First-principles data

amorphous SiO2 with 4.1 OH per nm², methoxo(methyl)bis(methylcyclopentadienyl)hafnium adsorbed on a full inhibitor layer of trimethoxy(propyl)silane (bound by Si(nPr)(OMe)3 + H* → SiC5H13O2* + CH4O; 2.8 per nm²), less one molecule per cell,, 1.45 nm² cell; HSE06-D3(BJ)//r²SCAN+rVV10 (remark: not checked against measurements; one patch of a glass that a learned potential made; the slab has a lower form); molecular adsorption energy (negative if bound): -0.90 eV
the aqueous cleavage of the Ge-H bond of Ge(SiH3)3-H (a cluster model of SiGe) by HF2⁻, 3 further explicit waters, etchant at 1 mol/L, direct path with no adduct; ωB97M-V/C-PCM//B3LYP-D4 (remark: this method missed its lab check; the change with temperature is unreliable; ωB97M-V's barriers for Ge and SiGe are far above those from measured etch rates); log10 of the Eyring rate per bond in s⁻¹ (80 °C, 1 mol/L of etchant): -10.0
polar o-ZrO2 with 6.25% of the cations replaced by In and 1.56% of the O sites left vacant as compensation, stress-free, single Zr30In2O63 special quasirandom structure, collective polarization reversal through the Pbcm intermediate with oxygen crossing the cation planes; r²SCAN (remark: not checked against measurements); switching barrier: 155.3 meV per formula unit; energy of the reversed state relative to the start, with the dopants left in place: 11.0 meV per formula unit; spontaneous polarization (half the charge switched along c): 68.4 μC/cm²
β-Ga2O3:Zr (C2/m, [Zr] = 9.5×10²⁰ cm⁻³, on 2.5% of Ga sites), uncharged dopants in a regular array, each next to 6 oxygen atoms, r2SCAN lattice as before doping, SOC ignored; TASK on r²SCAN geometries (remark: the same calculation in HSE06 missed its lab check); optical effective mass along a (undoped host with as many electrons in rigid bands): 0.456 m_e; optical effective mass along b (undoped host with as many electrons in rigid bands): 0.433 m_e; optical effective mass normal to a and b (undoped host with as many electrons in rigid bands): 0.427 m_e
amorphous InGaZnO4 (cooled at 270 K/ps), O atom (bonded to 2 In and 1 Zn; 3.16 Å from the defect) at interstitial H (charge -1; as H on metal; nearest metals Zn at 1.7 Å, In at 1.8 Å, Ga at 3.0 Å, Zn at 3.0 Å and Ga at 3.5 Å); HSE06 on r²SCAN geometries (remark: such values missed their lab check; a learned potential made the glass; usually not the lowest form at this charge); quadrupole coupling C_Q of ¹⁷O: 5.85 MHz
[V(OH)2(H2O)4]⁺(aq) = [V(OH)3(H2O)3](aq) + H⁺(aq); ωB97M-V/C-PCM//B3LYP-D4 with no outer waters and a literature proton hydration energy (remark: the same calculation in ωB97M-V/SMD missed its lab check); pKa at 25 °C: 7.1
Cu substituting for Si at the Σ5 (310)[001] symmetric tilt grain boundary in fluorite CoSi2, one solute atom per 0.89 nm²; r²SCAN (remark: not checked against measurements); segregation energy from a substitutional site in bulk CoSi2 (negative if bound) (most stable site): -1.27 eV
Ruddlesden-Popper Sr3Ti2O7 with 1 La for Sr and 1 Al for Ti in 2 formula units, lowest arrangement found, stress-free, space group Pm; PBEsol (remark: not checked against measurements); lowest zone-center optical phonon (24-atom cell, no LO-TO splitting): 44 cm-1; highest zone-center optical phonon (24-atom cell, no LO-TO splitting): 833 cm-1
O at the Σ11 (332)[1-10] symmetric tilt grain boundary in bcc Mo, substituting on the most compressed Mo site, one solute atom per 0.93 nm²; r²SCAN (remark: this method missed its lab check; the solute relaxes over 1 Å off that site); segregation energy from an interstitial site in bulk Mo (negative if bound): -1.03 eV
a-HfO2 with a surface OH coverage of 6.7 per nm², reaction O-H* + Hf(MeCp)2Me(OMe) → O-Hf(MeCp)2(OMe)* + CH4 (Hf(MeCp)2Me(OMe) = methoxo(methyl)bis(methylcyclopentadienyl)hafnium) at a full inhibitor layer of butylphosphonic acid (bound by BuPO3H2 + OH* → PC4H10O3* + H2O; 3.3 per nm²), less one molecule per cell,, 1.19 nm² supercell; r²SCAN+rVV10 (remark: not checked against measurements; a product has no bond to the surface, and might desorb; a surface atom is drawn up, over an unknown barrier; one patch of a glass that a learned potential made; the separated products may be too high); reaction energy (from the separated reactants to the separated products): -1.86 eV
wurtzite AlN doped with Si (6.25% of cation sites), charge-compensated by cation vacancies (2.08% of cation sites), (0001) film, in-plane biaxial strain -2%, a single quasi-random Al44Si3N48 configuration; r²SCAN+rVV10; effective coordination number of Al: 4.0; mean bond length of Al: 1.867 Å; effective coordination number of Si: 3.9; mean bond length of Si: 1.749 Å; effective coordination number of N: 3.9; mean bond length of N: 1.857 Å
alpha-AlF3, hydrogen interstitial; r²SCAN with HSE06 band edges (remark: such peaks were too low in GaN); emission peak if radiative (hole capture at charge 0): 1.84 eV
solid Mn(CO)4(NO), molecular crystal, space group C2/c, 2 formula units per primitive cell; rev-vdW-DF2 (remark: the crystal's bond lengths may be wrong, to judge by measurements); mean Mn-C bond length: 1.837 Å; mean Mn-N bond length: 1.686 Å; shortest intermolecular O-C contact: 3.13 Å; shortest intermolecular O-O contact: 3.04 Å; shortest intermolecular O-N contact: 3.35 Å; shortest intermolecular Mn-O contact: 3.72 Å
a-AlOF, top Al atom (originally bonded to 4 F and 2 O) carrying 1 py (py = pyridine), 1.39 nm² cell of a rebuilt version of the surface; r²SCAN+rVV10 (remark: a state may be metastable; one site of one small amorphous model); Bader charge of the Al atom: 2.61 e; total Bader charge of the ligands: 0.08 e; outward displacement of the Al atom: 0.04 Å; length of the Al atom's shortest bond to the surface: 1.78 Å; number of the Al atom's remaining bonds to the surface: 5
one Ru-for-Si substitution 4.4 Å deep in C54-type TiSi2(111) with Si termination, unit cell with a < b < c; r²SCAN+rVV10 on rescaled rev-vdW-DF2 geometries (remark: the same calculation in rev-vdW-DF2 missed its lab check on pure metals; the clean surface is partly reconstructed); substitution energy (Ru taken from solid Ru, Si returned to solid Si): 1.05 eV
amorphous Al2O3 with 7.2 F atoms/nm², surface Al atom (bonded to F and 3 O, and to N of the adsorbate; 1.5 Å below the adsorbate-free surface's top heavy atom) beside intact adsorbed SiH3(NiPr2), at a coverage of 0.90/nm²; HSE06 ΔSCF on r²SCAN+rVV10 geometries (remark: its lab check passed, but had no case like this; one small patch, and a learned potential made the glass; the surface is metastable, as it has a lower form; a bond of the surface opens); core-level Al 2p3/2 binding-energy shift (relative to the substrate's own line): 0.72 eV
In-Ga-Zn oxide (amorphous, 4:1:1 metal atomic ratio), In atom (bonded to 6 O at 2.07 to 2.38 Å), non-defective cell, melt-quench realization 3; HSE06 on r²SCAN geometries (remark: such values missed their lab check, which had only other elements; a learned potential made the glass); quadrupole coupling C_Q of ¹¹⁵In: 214 MHz
otherwise H-covered diamond(001)-2×1, reaction H(g) + CH3* → CH2* + H2(g) (abstraction by a radical) at a surface C atom, a neighbouring C bears H, 1.01 nm² cell; ωB97M-V//r²SCAN+rVV10 with a CCSD(T) cluster correction (remark: not checked against measurements); adsorption energy before reaction (negative if bound): 0.06 eV; reaction energy (from the separated reactants to the separated products): -0.18 eV; reaction energy (from the separated reactants to the adsorbed products, before desorption): -0.23 eV; desorption energy of the gaseous product: 0.06 eV
electron-attachment-induced cleavage of vapor-phase POI2 into neutral PI2 and the atomic oxygen anion; r²SCAN-D4//ωB97X-D3(BJ) (remark: not checked against measurements); thermochemical threshold energy at 0 K: 3.55 eV
W in Im-3m, Fe on W's site; RPBE (remark: the same calculation in PBEsol missed its lab check); relaxation volume: -3.3 Å³; slope of the formation energy with tensile biaxial strain in the (110) plane: 70 meV/%; slope of the formation energy with tensile strain under uniaxial stress along [100]: 27 meV/%
gas-phase reaction GaH3(CO) → GaH3 + CO; CCSD(T)//PBE0-D3(BJ); bond dissociation enthalpy at 298 K: 29.4 kJ/mol
O interstitial in amorphous Ga2O3, at a site where it rests at charge 0 as a peroxide ion, with O bonded to Ga at 1.93 Å, Ga at 1.95 Å, and O bonded to Ga at 1.93 Å; HSE06 (remark: a learned potential made the glass; not checked against measurements, and a related check on crystals missed; a single hole may be bound too weakly; one site in one model); effective correlation energy U: -0.42 eV
gas-phase reaction Nb(NMe2)5 + HF → NbF(NMe2)4 + HNMe2; ωB97M-V//PBE0-D3(BJ) (remark: not checked against measurements); reaction enthalpy at 298 K: -111.1 kJ/mol; Gibbs energy of reaction at 298 K and 1 bar: -127 kJ/mol; Gibbs energy of reaction at 500 K and 1 bar: -135 kJ/mol; Gibbs energy of reaction at 700 K and 1 bar: -143 kJ/mol
hydroxylated hexagonal La2O3(0001) (rearranged, surface OH) with 0.8 HF/nm² adsorbed, removal of one surface atom as H2O(g), 1.20 nm² surface cell; rev-vdW-DF2//r²SCAN+rVV10 (remark: not checked against measurements; a rebuilt layer, which a real surface needn't reach; an upper bound); removal energy (at the easiest site found, with any ligands taken from the surface): 1.30 eV